Relaxed structures from a DFT study of Cu substituting for Ir at the coincidence interface of IrAl(110) with O-terminated α-quartz SiO2(0001)

They can include metastable forms and reference structures, such as a clean host or a free molecule. Learned potentials proposed many of the starting structures, and made any amorphous part.

A periodic cell (Al63CuIr62O72Si30), relaxed in r2SCAN with the first 38 atoms held:
228
Lattice="0 8.4671 0 -14.9678 0 0 -0.5509 -0.9643 24.3807" pbc="T T T"
Al -13.237 5.798 0.03
Ir -11.654 3.869 0.143
Al -4.306 5.952 0.079
Ir -8.662 8.091 0.149
Ir -5.742 3.913 0.219
Ir -14.893 3.962 0.206
Ir -8.649 4.043 0.19
Ir -2.746 4.045 0.237
Ir -14.695 8.234 0.212
Ir -11.917 8.236 0.198
Ir -2.844 8.154 0.217
Ir -5.69 8.269 0.213
Si -12.215 1.579 21.498
Si -9.733 5.807 21.552
Si -14.733 5.739 21.717
Si -7.29 1.727 21.75
Si -2.18 1.705 21.793
Si -4.706 5.992 21.775
O -13.592 0.952 21.983
O -0.994 4.904 22.312
O -10.976 5.304 22.412
O -5.91 1.82 22.624
O -8.476 5.984 22.592
O -3.346 6.146 22.655
O -8.473 1.477 22.832
O -11.264 1.665 22.831
O -3.3 1.253 22.92
O -0.937 1.65 22.893
O -5.817 5.534 22.92
O -13.713 5.913 22.992
Al -14.182 0.908 23.604
Al -2.096 5.154 23.636
Al -4.886 0.878 23.799
Al -7.585 5.045 23.811
Al -10.874 5.057 24.145
Al -10.785 0.637 24.218
Al -1.925 0.715 24.338
Al -7.863 0.76 24.372
Al -13.238 3.766 2.09
Al -10.239 3.793 2.136
Al -10.266 8.016 2.076
Al -1.269 8.021 2.147
Ir -14.768 1.713 2.199
Ir -11.743 1.672 2.182
Ir -8.776 1.665 2.152
Ir -5.779 1.69 2.213
Ir -2.784 1.68 2.189
Al -7.263 3.804 2.174
Al -4.269 3.782 2.194
Al -1.298 3.816 2.226
Ir -14.744 5.909 2.186
Ir -11.762 5.904 2.156
Ir -8.78 5.918 2.183
Ir -5.781 5.916 2.197
Ir -2.768 5.939 2.237
Al -13.276 8.043 2.214
Al -7.26 8.011 2.169
Al -4.277 8.044 2.224
Al -13.252 1.694 4.248
Al -10.282 1.684 4.235
Al -13.269 5.919 4.241
Al -10.259 5.92 4.24
Al -7.273 1.683 4.251
Al -4.273 1.689 4.271
Al -1.287 1.692 4.253
Ir -14.746 3.798 4.302
Ir -11.764 3.807 4.271
Ir -8.77 3.783 4.279
Ir -5.778 3.803 4.304
Ir -2.784 3.807 4.309
Al -7.288 5.924 4.252
Al -4.277 5.928 4.265
Al -1.268 5.931 4.279
Ir -14.761 8.047 4.305
Ir -11.761 8.019 4.279
Ir -8.781 8.041 4.277
Ir -5.779 8.03 4.305
Ir -2.769 8.038 4.319
Ir -14.756 1.682 6.385
Ir -11.767 1.687 6.355
Ir -8.781 1.684 6.357
Ir -5.771 1.671 6.37
Ir -2.775 1.689 6.373
Al -13.272 3.808 6.417
Al -10.273 3.803 6.402
Al -7.258 3.802 6.416
Al -4.29 3.805 6.416
Al -1.266 3.807 6.421
Ir -14.752 5.93 6.384
Ir -11.774 5.917 6.36
Ir -8.768 5.912 6.353
Ir -5.779 5.924 6.373
Ir -2.772 5.918 6.378
Al -13.263 8.038 6.437
Al -10.287 8.036 6.397
Al -7.278 8.034 6.411
Al -4.257 8.036 6.434
Al -1.285 8.042 6.468
Ir -11.766 3.819 8.439
Ir -8.769 3.812 8.449
Ir -2.785 3.83 8.435
Ir -8.783 8.043 8.431
Al -13.254 1.705 8.506
Al -10.297 1.689 8.514
Al -7.271 1.707 8.462
Al -4.246 1.689 8.522
Al -1.295 1.697 8.541
Ir -14.774 3.842 8.483
Ir -5.745 3.807 8.473
Al -10.257 5.933 8.458
Al -7.263 5.906 8.53
Al -4.269 5.943 8.503
Ir -14.74 8.046 8.512
Ir -11.757 8.046 8.469
Ir -5.793 8.032 8.47
Ir -2.787 8.053 8.499
Al -13.308 5.932 8.564
Al -1.277 5.956 8.57
Ir -14.741 1.703 10.505
Ir -8.787 1.685 10.488
Ir -5.763 1.658 10.479
Ir -11.758 5.895 10.475
Ir -8.766 5.947 10.529
Al -7.321 -0.39 10.618
Ir -2.818 1.486 10.639
Ir -11.764 1.741 10.55
Al -10.277 3.846 10.626
Ir -5.765 5.87 10.552
Ir -2.801 6.106 10.582
Ir -14.774 5.928 10.682
Cu -13.241 -0.409 10.809
Ir -4.098 3.808 10.892
Ir -1.424 3.777 10.874
Al -7.229 3.631 11.143
Al -10.368 7.915 11.113
Al -13.309 3.719 11.178
Al -1.042 -0.385 11.347
Al -4.491 7.915 11.315
Al -7.254 5.89 12.535
Al -10.024 1.676 12.568
Al -4.549 1.807 12.597
Al -12.935 5.979 12.589
Al -2.003 5.211 12.813
Al -1.034 2.216 12.858
O -10.426 -0.032 12.983
O -13.1 4.206 13.019
O -7.516 4.157 13.001
O -4.832 0.012 13.091
O -1.058 0.297 13.111
O -2.205 3.71 13.805
O -9.49 2.576 13.919
O -6.843 6.869 13.859
O -2.03 6.512 13.971
O -12.261 6.766 13.954
O -14.758 2.455 14.05
O -4.48 2.479 14.164
Si -5.808 -0.487 14.347
Si -8.418 3.69 14.322
Si -13.75 3.616 14.434
Si -11.199 7.886 14.352
Si -1.347 7.867 14.485
Si -3.469 3.505 14.839
O -6.654 0.769 14.897
O -9.177 5.012 14.855
O -11.942 0.693 14.995
O -14.505 4.91 15.053
O -4.239 4.885 15.16
O -2.229 0.444 15.359
O -15.046 7.44 15.425
O -10.053 7.393 15.384
O -12.606 3.143 15.482
O -7.387 3.206 15.468
O -4.88 7.414 15.537
Si -6.907 1.803 16.109
Si -9.492 6.039 16.066
Si -12.068 1.78 16.181
O -2.796 2.926 16.184
Si -14.569 6.073 16.172
Si -4.483 6.036 16.267
Si -2.205 1.483 16.599
O -13.125 6.292 16.849
O -10.622 2.005 16.863
O -8.143 6.317 16.91
O -5.555 2.022 16.967
O -8.076 1.247 17.075
O -0.715 1.702 17.137
O -10.62 5.447 17.06
O -3.128 6.295 17.084
O -13.1 1.258 17.317
O -5.637 5.598 17.308
O -0.633 5.597 17.335
O -3.2 0.948 17.75
Si -9.475 1.44 17.854
Si -11.994 5.73 17.862
Si -7.087 5.747 17.99
Si -2.022 5.791 18.131
Si -14.465 1.441 18.155
Si -4.655 1.49 18.197
O -9.873 0.003 18.47
O -12.439 4.331 18.532
O -7.525 4.295 18.541
O -5.39 0.237 18.868
O -2.509 4.432 18.869
O -14.8 0.109 19.008
O -11.801 6.824 19.03
O -9.306 2.476 19.081
O -14.357 2.688 19.175
O -4.473 2.686 19.268
O -7.026 6.732 19.28
O -1.869 6.916 19.27
Si -10.806 -0.548 19.674
Si -8.435 3.663 19.719
Si -13.304 3.765 19.771
Si -3.51 3.778 19.949
Si -6.227 -0.534 19.988
Si -0.916 -0.506 20.031
O -11.607 0.687 20.302
O -9.394 4.777 20.35
O -14.104 4.989 20.444
O -1.897 0.63 20.649
O -4.477 4.879 20.639
O -7.235 0.474 20.727
O -12.376 3.069 20.883
O -7.487 3.088 20.908
O -9.946 7.25 20.854
O -2.624 3.073 21.112
O -5.18 7.367 21.099
O -15.155 7.22 21.25

A periodic cell (Al63CuIr62O72Si30), relaxed in r2SCAN with the first 38 atoms held:
228
Lattice="0 8.4671 0 -14.9678 0 0 -0.5509 -0.9643 24.3807" pbc="T T T"
Al -13.237 5.798 0.03
Ir -11.654 3.869 0.143
Al -4.306 5.952 0.079
Ir -8.662 8.091 0.149
Ir -5.742 3.913 0.219
Ir -14.893 3.962 0.206
Ir -8.649 4.043 0.19
Ir -2.746 4.045 0.237
Ir -14.695 8.234 0.212
Ir -11.917 8.236 0.198
Ir -2.844 8.154 0.217
Ir -5.69 8.269 0.213
Si -12.215 1.579 21.498
Si -9.733 5.807 21.552
Si -14.733 5.739 21.717
Si -7.29 1.727 21.75
Si -2.18 1.705 21.793
Si -4.706 5.992 21.775
O -13.592 0.952 21.983
O -0.994 4.904 22.312
O -10.976 5.304 22.412
O -5.91 1.82 22.624
O -8.476 5.984 22.592
O -3.346 6.146 22.655
O -8.473 1.477 22.832
O -11.264 1.665 22.831
O -3.3 1.253 22.92
O -0.937 1.65 22.893
O -5.817 5.534 22.92
O -13.713 5.913 22.992
Al -14.182 0.908 23.604
Al -2.096 5.154 23.636
Al -4.886 0.878 23.799
Al -7.585 5.045 23.811
Al -10.874 5.057 24.145
Al -10.785 0.637 24.218
Al -1.925 0.715 24.338
Al -7.863 0.76 24.372
Al -13.24 3.764 2.092
Al -10.239 3.791 2.135
Al -10.267 8.015 2.075
Al -1.268 8.02 2.148
Ir -14.77 1.713 2.202
Ir -11.744 1.671 2.183
Ir -8.775 1.663 2.152
Ir -5.777 1.688 2.214
Ir -2.783 1.678 2.192
Al -7.261 3.801 2.175
Al -4.266 3.78 2.197
Al -1.299 3.814 2.23
Ir -14.746 5.906 2.188
Ir -11.763 5.901 2.156
Ir -8.778 5.916 2.181
Ir -5.78 5.912 2.198
Ir -2.768 5.937 2.241
Al -13.278 8.042 2.214
Al -7.258 8.009 2.168
Al -4.276 8.042 2.224
Al -13.255 1.691 4.25
Al -10.281 1.679 4.231
Al -13.271 5.915 4.24
Al -10.26 5.917 4.234
Al -7.284 5.919 4.25
Al -7.271 1.68 4.251
Al -4.271 1.686 4.275
Al -1.289 1.689 4.259
Ir -14.749 3.795 4.311
Ir -11.765 3.803 4.273
Ir -8.769 3.78 4.277
Ir -5.775 3.799 4.307
Ir -2.785 3.803 4.319
Al -4.277 5.923 4.268
Al -1.27 5.927 4.283
Ir -14.763 8.043 4.309
Ir -11.762 8.015 4.278
Ir -8.779 8.037 4.274
Ir -5.778 8.026 4.304
Ir -2.77 8.035 4.323
Ir -8.765 5.904 6.345
Ir -14.759 1.676 6.394
Ir -11.763 1.674 6.354
Ir -8.778 1.681 6.354
Ir -5.768 1.666 6.37
Ir -2.779 1.687 6.384
Al -13.27 3.8 6.42
Al -10.272 3.793 6.398
Al -7.252 3.795 6.412
Al -4.288 3.799 6.441
Al -1.276 3.799 6.447
Ir -14.757 5.922 6.386
Ir -11.77 5.912 6.356
Ir -5.777 5.921 6.374
Ir -2.78 5.909 6.386
Al -13.266 8.031 6.438
Al -10.278 8.031 6.388
Al -7.279 8.03 6.411
Al -4.254 8.033 6.436
Al -1.293 8.039 6.469
Ir -11.748 3.799 8.445
Ir -8.763 3.802 8.444
Al -10.248 5.924 8.434
Ir -8.783 8.041 8.431
Al -13.24 1.706 8.489
Al -10.296 1.68 8.513
Al -7.272 1.694 8.471
Al -4.255 1.692 8.544
Ir -14.766 3.821 8.506
Ir -5.779 3.803 8.471
Ir -2.776 3.806 8.48
Al -13.295 5.906 8.531
Al -7.279 5.91 8.525
Al -4.274 5.917 8.519
Al -1.289 5.943 8.545
Ir -14.735 8.032 8.528
Ir -11.76 8.032 8.482
Ir -5.784 8.034 8.457
Ir -2.796 8.046 8.5
Al -1.303 1.68 8.555
Ir -11.725 5.831 10.448
Ir -14.703 1.689 10.496
Ir -8.8 1.669 10.497
Ir -5.769 1.669 10.506
Ir -5.809 5.888 10.533
Ir -8.8 5.955 10.526
Al -7.295 -0.393 10.608
Ir -11.752 1.742 10.581
Al -10.233 3.826 10.638
Ir -14.791 5.924 10.623
Ir -2.797 6.051 10.561
Ir -2.844 1.547 10.657
Ir -13.231 -0.424 10.839
Cu -4.178 3.823 10.841
Ir -1.319 3.781 10.866
Al -7.27 3.629 11.136
Al -13.293 3.748 11.176
Al -10.419 7.908 11.154
Al -1.155 -0.369 11.309
Al -4.438 7.859 11.306
Al -7.265 5.891 12.527
Al -10.011 1.67 12.591
Al -4.537 1.686 12.602
Al -12.888 6.067 12.579
Al -1.099 2.229 12.84
Al -1.965 5.255 12.779
O -10.377 -0.044 13.016
O -7.541 4.163 12.995
O -13.133 4.277 12.994
O -4.822 -0.062 13.112
O -1.071 0.307 13.091
O -2.245 3.742 13.741
O -9.501 2.588 13.937
O -6.874 6.852 13.873
O -14.788 2.495 13.999
O -1.991 6.515 13.976
O -12.17 6.714 13.998
O -4.51 2.523 14.085
Si -8.425 3.702 14.329
Si -5.83 -0.515 14.36
Si -13.77 3.644 14.402
Si -11.156 7.88 14.384
Si -1.324 7.882 14.474
Si -3.494 3.526 14.788
O -6.654 0.772 14.88
O -9.178 5.023 14.871
O -11.935 0.681 14.995
O -14.515 4.921 15.06
O -4.262 4.898 15.142
O -2.225 0.443 15.35
O -12.618 3.136 15.429
O -10.011 7.422 15.432
O -15.02 7.464 15.419
O -7.384 3.211 15.461
O -4.921 7.409 15.575
Si -6.919 1.801 16.096
O -2.815 2.926 16.121
Si -9.473 6.047 16.089
Si -12.081 1.788 16.16
Si -14.56 6.091 16.172
Si -4.489 6.027 16.275
Si -2.215 1.498 16.575
O -13.114 6.299 16.847
O -10.644 2.021 16.861
O -8.115 6.309 16.922
O -5.569 2.016 16.959
O -8.097 1.248 17.052
O -0.732 1.738 17.127
O -10.605 5.459 17.079
O -3.12 6.288 17.067
O -13.123 1.278 17.292
O -5.615 5.565 17.335
O -0.624 5.623 17.339
O -3.206 0.969 17.731
Si -9.491 1.444 17.841
Si -11.99 5.734 17.866
Si -7.069 5.734 18.007
Si -14.482 1.457 18.14
Si -2.02 5.797 18.126
Si -4.662 1.498 18.189
O -9.887 0.006 18.46
O -12.442 4.332 18.526
O -7.523 4.286 18.55
O -5.382 0.242 18.872
O -2.504 4.436 18.863
O -14.82 0.119 18.986
O -11.807 6.823 19.042
O -9.309 2.472 19.074
O -14.363 2.692 19.172
O -4.478 2.699 19.254
O -7.009 6.725 19.291
O -1.884 6.924 19.265
Si -10.806 -0.548 19.673
Si -8.442 3.657 19.721
Si -13.305 3.765 19.768
Si -3.509 3.782 19.942
Si -6.219 -0.532 19.992
Si -0.92 -0.504 20.022
O -11.603 0.687 20.305
O -9.4 4.772 20.351
O -14.101 4.986 20.446
O -4.474 4.882 20.636
O -7.232 0.475 20.727
O -1.898 0.629 20.651
O -9.938 7.248 20.848
O -12.375 3.066 20.878
O -7.493 3.087 20.91
O -2.627 3.07 21.104
O -5.173 7.373 21.106
O -15.151 7.217 21.233

A periodic cell (Al63CuIr62O72Si30), relaxed in r2SCAN with the first 38 atoms held:
228
Lattice="0 8.4671 0 -14.9678 0 0 -0.5509 -0.9643 24.3807" pbc="T T T"
Al -13.237 5.798 0.03
Ir -11.654 3.869 0.143
Al -4.306 5.952 0.079
Ir -8.662 8.091 0.149
Ir -5.742 3.913 0.219
Ir -14.893 3.962 0.206
Ir -8.649 4.043 0.19
Ir -2.746 4.045 0.237
Ir -14.695 8.234 0.212
Ir -11.917 8.236 0.198
Ir -2.844 8.154 0.217
Ir -5.69 8.269 0.213
Si -12.215 1.579 21.498
Si -9.733 5.807 21.552
Si -14.733 5.739 21.717
Si -7.29 1.727 21.75
Si -2.18 1.705 21.793
Si -4.706 5.992 21.775
O -13.592 0.952 21.983
O -0.994 4.904 22.312
O -10.976 5.304 22.412
O -5.91 1.82 22.624
O -8.476 5.984 22.592
O -3.346 6.146 22.655
O -8.473 1.477 22.832
O -11.264 1.665 22.831
O -3.3 1.253 22.92
O -0.937 1.65 22.893
O -5.817 5.534 22.92
O -13.713 5.913 22.992
Al -14.182 0.908 23.604
Al -2.096 5.154 23.636
Al -4.886 0.878 23.799
Al -7.585 5.045 23.811
Al -10.874 5.057 24.145
Al -10.785 0.637 24.218
Al -1.925 0.715 24.338
Al -7.863 0.76 24.372
Al -13.246 3.761 2.092
Al -10.247 3.787 2.136
Al -10.274 8.012 2.075
Al -1.275 8.016 2.148
Ir -14.778 1.71 2.203
Ir -11.754 1.669 2.184
Ir -8.785 1.66 2.152
Ir -5.786 1.684 2.216
Ir -2.791 1.675 2.192
Al -7.268 3.799 2.175
Al -4.274 3.777 2.197
Al -1.306 3.811 2.23
Ir -14.753 5.903 2.19
Ir -11.773 5.899 2.159
Ir -8.79 5.913 2.183
Ir -5.789 5.911 2.198
Ir -2.776 5.934 2.242
Al -13.285 8.038 2.214
Al -7.267 8.005 2.169
Al -4.283 8.038 2.225
Al -10.299 1.675 4.233
Al -7.287 1.675 4.25
Al -13.286 5.91 4.247
Al -10.277 5.912 4.239
Al -7.302 5.915 4.249
Al -13.268 1.686 4.253
Al -4.285 1.681 4.275
Al -1.302 1.685 4.26
Ir -14.763 3.79 4.314
Ir -11.782 3.799 4.277
Ir -8.787 3.776 4.277
Ir -5.79 3.794 4.304
Ir -2.797 3.797 4.318
Al -4.291 5.917 4.269
Al -1.283 5.921 4.285
Ir -14.776 8.039 4.309
Ir -11.779 8.011 4.281
Ir -8.797 8.033 4.276
Ir -5.793 8.021 4.307
Ir -2.784 8.029 4.324
Ir -8.791 5.9 6.349
Ir -14.778 1.669 6.396
Ir -11.787 1.669 6.362
Ir -8.803 1.673 6.354
Ir -5.791 1.666 6.37
Ir -2.793 1.681 6.385
Al -13.293 3.797 6.427
Al -10.294 3.79 6.404
Al -7.283 3.789 6.406
Al -4.305 3.791 6.435
Al -1.289 3.795 6.448
Ir -14.78 5.92 6.392
Ir -11.794 5.907 6.366
Ir -5.802 5.904 6.372
Ir -2.792 5.898 6.388
Al -13.284 8.024 6.441
Al -10.308 8.023 6.393
Al -7.301 8.022 6.409
Al -4.278 8.024 6.436
Al -1.316 8.029 6.463
Ir -8.785 3.798 8.446
Ir -8.819 8.031 8.429
Al -13.272 1.703 8.511
Al -10.32 1.673 8.518
Al -7.302 1.684 8.451
Al -4.278 1.658 8.529
Ir -14.785 3.82 8.503
Ir -11.776 3.792 8.452
Ir -5.786 3.792 8.49
Ir -2.827 3.796 8.48
Al -10.285 5.915 8.457
Al -7.305 5.901 8.518
Al -4.303 5.932 8.495
Ir -14.772 8.028 8.518
Ir -11.8 8.025 8.499
Ir -5.824 8.016 8.461
Ir -2.805 8.029 8.493
Al -1.316 1.686 8.566
Al -13.339 5.9 8.561
Al -1.31 5.923 8.594
Ir -5.822 1.605 10.47
Ir -8.807 1.679 10.494
Ir -11.789 5.822 10.47
Ir -8.809 5.94 10.532
Ir -5.829 5.897 10.533
Al -7.369 -0.41 10.625
Ir -2.835 1.508 10.632
Ir -11.775 1.71 10.581
Ir -14.761 1.751 10.555
Al -10.26 3.823 10.64
Ir -2.852 6.016 10.578
Cu -1.46 3.751 10.74
Ir -14.855 5.858 10.743
Ir -13.285 -0.427 10.836
Ir -4.298 3.789 10.842
Al -7.234 3.622 11.157
Al -13.264 3.709 11.234
Al -10.439 7.882 11.154
Al -1.07 -0.382 11.331
Al -4.431 7.897 11.27
Al -7.304 5.896 12.539
Al -10.021 1.65 12.585
Al -4.472 1.775 12.553
Al -12.986 6.033 12.607
Al -1.827 5.376 12.719
Al -0.952 2.108 12.807
O -10.399 -0.062 13.011
O -13.102 4.226 13.047
O -7.528 4.157 13.005
O -4.816 0 13.05
O -1.024 0.255 13.122
O -2.104 3.775 13.541
O -6.854 6.892 13.838
O -9.493 2.568 13.926
O -1.982 6.511 14.024
O -12.221 6.721 13.986
O -14.759 2.455 14.055
O -4.321 2.483 14.096
Si -5.787 -0.486 14.313
Si -8.425 3.685 14.327
Si -11.183 7.863 14.378
Si -13.747 3.612 14.454
Si -1.296 7.865 14.519
Si -3.309 3.563 14.676
O -6.595 0.794 14.873
O -9.18 5.01 14.856
O -11.934 0.675 15.005
O -14.501 4.896 15.09
O -4.133 4.898 15.062
O -2.179 0.445 15.378
O -14.987 7.446 15.45
O -10.037 7.392 15.42
O -12.603 3.122 15.496
O -7.388 3.204 15.468
O -4.857 7.395 15.493
O -2.571 3.012 16.002
Si -6.883 1.804 16.097
Si -9.469 6.031 16.079
Si -12.041 1.766 16.19
Si -4.435 6.01 16.197
Si -14.535 6.071 16.198
Si -2.116 1.562 16.543
O -10.583 2 16.843
O -13.083 6.278 16.859
O -8.102 6.302 16.892
O -5.536 2.045 16.954
O -8.043 1.223 17.061
O -0.631 1.725 17.11
O -10.578 5.435 17.09
O -3.103 6.283 17.052
O -5.6 5.541 17.219
O -13.039 1.243 17.356
O -0.6 5.618 17.367
O -3.141 1.117 17.705
Si -9.44 1.44 17.843
Si -11.959 5.723 17.88
Si -7.022 5.742 17.955
Si -2.011 5.802 18.123
Si -14.422 1.438 18.164
Si -4.619 1.545 18.181
O -9.848 0.015 18.481
O -12.412 4.328 18.55
O -7.471 4.315 18.562
O -5.281 0.262 18.873
O -2.493 4.443 18.867
O -14.796 0.109 19.005
O -11.775 6.826 19.04
O -9.264 2.495 19.053
O -14.332 2.682 19.189
O -6.932 6.765 19.212
O -4.488 2.733 19.264
O -1.889 6.941 19.253
Si -10.787 -0.538 19.679
Si -8.409 3.681 19.716
Si -13.289 3.768 19.783
Si -3.499 3.795 19.948
Si -6.169 -0.505 19.963
Si -0.919 -0.502 20.023
O -11.598 0.695 20.301
O -9.384 4.789 20.34
O -14.096 4.99 20.446
O -1.895 0.635 20.647
O -4.467 4.894 20.633
O -7.197 0.497 20.693
O -12.366 3.075 20.901
O -7.492 3.099 20.924
O -9.935 7.258 20.865
O -2.624 3.074 21.109
O -5.169 7.376 21.108
O -15.163 7.214 21.239

A periodic cell (Al63CuIr62O72Si30), relaxed in r2SCAN with the first 38 atoms held:
228
Lattice="0 8.4671 0 -14.9678 0 0 -0.5509 -0.9643 24.3807" pbc="T T T"
Al -13.237 5.798 0.03
Ir -11.654 3.869 0.143
Al -4.306 5.952 0.079
Ir -8.662 8.091 0.149
Ir -5.742 3.913 0.219
Ir -14.893 3.962 0.206
Ir -8.649 4.043 0.19
Ir -2.746 4.045 0.237
Ir -14.695 8.234 0.212
Ir -11.917 8.236 0.198
Ir -2.844 8.154 0.217
Ir -5.69 8.269 0.213
Si -12.215 1.579 21.498
Si -9.733 5.807 21.552
Si -14.733 5.739 21.717
Si -7.29 1.727 21.75
Si -2.18 1.705 21.793
Si -4.706 5.992 21.775
O -13.592 0.952 21.983
O -0.994 4.904 22.312
O -10.976 5.304 22.412
O -5.91 1.82 22.624
O -8.476 5.984 22.592
O -3.346 6.146 22.655
O -8.473 1.477 22.832
O -11.264 1.665 22.831
O -3.3 1.253 22.92
O -0.937 1.65 22.893
O -5.817 5.534 22.92
O -13.713 5.913 22.992
Al -14.182 0.908 23.604
Al -2.096 5.154 23.636
Al -4.886 0.878 23.799
Al -7.585 5.045 23.811
Al -10.874 5.057 24.145
Al -10.785 0.637 24.218
Al -1.925 0.715 24.338
Al -7.863 0.76 24.372
Al -13.238 3.765 2.091
Al -10.24 3.791 2.136
Al -10.267 8.015 2.075
Al -1.268 8.021 2.147
Ir -14.768 1.713 2.201
Ir -11.744 1.671 2.182
Ir -8.777 1.663 2.152
Ir -5.779 1.689 2.212
Ir -2.783 1.679 2.188
Al -7.264 3.802 2.172
Al -4.267 3.781 2.194
Al -1.297 3.816 2.227
Ir -14.744 5.908 2.189
Ir -11.764 5.902 2.157
Ir -8.781 5.916 2.182
Ir -5.782 5.915 2.195
Ir -2.767 5.939 2.237
Al -13.277 8.042 2.214
Al -7.261 8.009 2.168
Al -4.277 8.043 2.223
Al -13.251 1.692 4.248
Al -10.284 1.68 4.233
Al -7.275 1.679 4.25
Al -13.271 5.916 4.244
Al -10.261 5.916 4.238
Al -7.288 5.921 4.246
Al -4.274 1.687 4.268
Al -1.29 1.692 4.252
Ir -14.747 3.797 4.311
Ir -11.767 3.803 4.274
Ir -8.771 3.779 4.279
Ir -5.78 3.801 4.3
Ir -2.783 3.807 4.309
Al -4.279 5.926 4.26
Al -1.267 5.93 4.281
Ir -14.762 8.046 4.309
Ir -11.763 8.015 4.281
Ir -8.783 8.037 4.276
Ir -5.78 8.028 4.302
Ir -2.77 8.037 4.318
Ir -8.764 5.904 6.347
Ir -14.762 1.68 6.39
Ir -11.769 1.68 6.358
Ir -8.783 1.677 6.358
Ir -5.772 1.667 6.366
Ir -2.777 1.691 6.371
Al -13.273 3.806 6.428
Al -10.274 3.793 6.401
Al -7.255 3.795 6.413
Al -4.296 3.802 6.409
Al -1.262 3.808 6.434
Ir -14.756 5.929 6.395
Ir -11.773 5.906 6.361
Ir -5.78 5.921 6.367
Ir -2.776 5.917 6.373
Al -13.261 8.032 6.437
Al -10.286 8.03 6.394
Al -7.281 8.029 6.41
Al -4.258 8.036 6.431
Al -1.297 8.041 6.465
Ir -8.764 3.798 8.445
Ir -2.802 3.828 8.427
Al -10.244 5.922 8.43
Ir -8.787 8.032 8.434
Al -13.245 1.713 8.492
Al -10.301 1.675 8.521
Al -7.273 1.697 8.461
Al -4.255 1.684 8.523
Al -1.31 1.704 8.538
Ir -11.754 3.799 8.458
Ir -5.748 3.8 8.469
Ir -14.77 3.861 8.534
Al -7.258 5.897 8.527
Al -4.278 5.94 8.494
Ir -14.733 8.044 8.526
Ir -11.763 8.032 8.481
Ir -5.795 8.026 8.466
Ir -2.79 8.053 8.5
Al -13.294 5.931 8.558
Al -1.306 5.948 8.557
Ir -14.735 1.714 10.488
Ir -8.79 1.667 10.495
Ir -5.774 1.65 10.482
Ir -11.696 5.852 10.452
Ir -8.765 5.926 10.521
Al -7.314 -0.407 10.611
Ir -2.834 1.484 10.641
Ir -11.786 1.662 10.574
Al -10.256 3.79 10.628
Cu -14.905 5.844 10.639
Ir -5.761 5.865 10.553
Ir -2.818 6.13 10.58
Ir -4.096 3.814 10.921
Ir -1.432 3.761 10.861
Ir -13.335 7.918 10.883
Al -7.224 3.621 11.145
Al -13.188 3.709 11.133
Al -10.355 7.916 11.135
Al -4.5 7.922 11.326
Al -1.012 -0.357 11.358
Al -7.249 5.881 12.529
Al -10.046 1.672 12.579
Al -4.592 1.81 12.608
Al -12.774 6.081 12.604
Al -2.178 5.148 12.804
Al -1.084 2.243 12.878
O -13.192 4.321 12.945
O -10.34 -0.056 13.011
O -7.526 4.155 13
O -4.841 0.005 13.104
O -1.109 0.307 13.125
O -2.246 3.646 13.826
O -9.512 2.599 13.915
O -2.029 6.472 13.938
O -6.852 6.857 13.857
O -14.742 2.474 13.995
O -12.065 6.665 14.049
O -4.537 2.456 14.19
Si -8.427 3.698 14.325
Si -5.819 -0.502 14.355
Si -13.749 3.647 14.379
Si -11.089 7.876 14.396
Si -1.374 7.835 14.475
O -6.669 0.747 14.912
Si -3.508 3.456 14.871
O -9.165 5.027 14.872
O -11.899 0.667 14.989
O -14.496 4.895 15.077
O -4.237 4.862 15.175
O -2.262 0.387 15.378
O -12.56 3.14 15.365
O -15.058 7.42 15.403
O -9.935 7.451 15.445
O -7.395 3.196 15.461
O -4.896 7.386 15.545
Si -12.058 1.796 16.132
Si -6.918 1.796 16.111
Si -9.448 6.053 16.093
O -2.828 2.875 16.206
Si -14.563 6.071 16.176
Si -4.473 6.02 16.28
Si -2.232 1.429 16.613
O -13.12 6.311 16.85
O -10.631 2.028 16.855
O -8.093 6.295 16.933
O -5.565 2.019 16.969
O -8.088 1.254 17.081
O -0.742 1.662 17.14
O -10.604 5.483 17.069
O -3.103 6.291 17.068
O -13.12 1.305 17.256
O -0.617 5.594 17.345
O -5.596 5.574 17.351
O -3.227 0.906 17.767
Si -9.491 1.448 17.849
Si -11.989 5.746 17.861
Si -7.053 5.722 18.02
Si -14.464 1.45 18.135
Si -2.008 5.799 18.133
Si -4.671 1.486 18.203
O -9.889 0.008 18.461
O -12.433 4.341 18.522
O -7.511 4.27 18.551
O -5.424 0.247 18.877
O -2.504 4.449 18.88
O -14.764 0.122 19.014
O -11.809 6.829 19.042
O -9.321 2.477 19.084
O -14.36 2.706 19.144
O -4.466 2.691 19.258
O -7.009 6.703 19.313
O -1.852 6.941 19.252
Si -10.807 -0.546 19.675
Si -8.44 3.656 19.722
Si -13.304 3.771 19.759
Si -3.51 3.782 19.949
Si -6.233 -0.54 20.005
Si -0.894 -0.493 20.025
O -11.601 0.69 20.305
O -9.392 4.776 20.349
O -14.103 4.989 20.442
O -1.879 0.641 20.643
O -4.482 4.88 20.637
O -7.247 0.462 20.743
O -9.94 7.249 20.849
O -12.383 3.064 20.871
O -7.489 3.083 20.907
O -2.63 3.073 21.114
O -5.169 7.376 21.108
O -15.151 7.22 21.246
